DFT results

monoclinic zirconia (P2₁/c), Si_Zr center, charge +1, spin 1/2, about C1 symmetry, nucleus: Zr with 7 O at 2.04 to 2.30 Å, 3.51 Å from the atom with the most spin by DD-PBE0 on HSE06 geometries -> ⁹¹Zr nuclear quadrupole coupling constant (NQCC) -25.6 MHz, ∫(ρ↑ − ρ↓) dV over the atom's Voronoi cell -0.001 electrons
monoclinic HZO (HfZrO₄) (Pc), V_Hf center, polar orthorhombic phase, Hf and Zr in alternate (001) planes, charge -1, spin 1/2, about C1 symmetry, nucleus: Zr with 7 O at 1.98 to 2.29 Å, 4.63 Å from the atom with the most spin by r²SCAN on HSE06 geometries (remark: the state is in doubt) -> ⁹¹Zr nuclear quadrupole coupling constant (NQCC) 27.0 MHz, ∫(ρ↑ − ρ↓) dV over the atom's Voronoi cell 0.000 electrons